DFT results

tetragonal Li4NH (I41/a) was studied in r²SCAN, where its computed bandgap equals 2.47 eV. Within HSE06@PBE, zincblende Si0.5Ge0.5 (110) (F-43m) (7.9 Å film, hydrogen-capped) is found to have an ionization potential (IP) of 4.89 eV.